{"formula": "brannerite-type V2CdO6", "sg": "C2/m", "xc": "r²SCAN+rVV10", "modulus of rigidity [GPa]": 50, "elastic modulus [GPa]": 131}
{"formula": "BeNiSi", "sg": "Pnma", "case": "treated as non-magnetic", "xc": "DFT-r2SCAN", "modulus of rigidity [GPa]": 97, "elastic modulus [GPa]": 246}
{"formula": "LaMgB8", "sg": "Pmmm", "xc": "DFT-PBE", "modulus of rigidity [GPa]": 109, "elastic modulus [GPa]": 266}
{"formula": "PdO2", "sg": "Pnnm", "xc": "DFT-PBE", "modulus of rigidity [GPa]": 82, "elastic modulus [GPa]": 212}
{"formula": "β″-Al3Mg", "case": "treated as non-magnetic", "xc": "DFT-r2SCAN", "modulus of rigidity [GPa]": 43, "elastic modulus [GPa]": 109}
{"formula": "RuNbSi", "sg": "P-62m", "xc": "DFT-r2SCAN", "modulus of rigidity [GPa]": 110, "elastic modulus [GPa]": 288}
{"formula": "Cu3Sr2O4Cl2", "sg": "I4/mmm", "xc": "DFT-r2SCAN", "modulus of rigidity [GPa]": 32, "elastic modulus [GPa]": 83}
{"formula": "NiZrAs", "sg": "P-62m", "xc": "DFT-r2SCAN", "modulus of rigidity [GPa]": 68, "elastic modulus [GPa]": 178}
{"formula": "SbO2F", "sg": "P21/c", "xc": "r²SCAN+rVV10", "modulus of rigidity [GPa]": 44, "elastic modulus [GPa]": 108}
{"formula": "VOBr", "sg": "Pmmn", "xc": "r²SCAN+rVV10", "modulus of rigidity [GPa]": 27, "elastic modulus [GPa]": 68}
{"formula": "U2GdO6", "sg": "Imm2", "xc": "r²SCAN+U", "modulus of rigidity [GPa]": 75, "elastic modulus [GPa]": 200}
{"formula": "BiY2", "sg": "I4/mmm", "case": "treated as non-magnetic", "xc": "DFT-r2SCAN", "modulus of rigidity [GPa]": 34, "elastic modulus [GPa]": 85}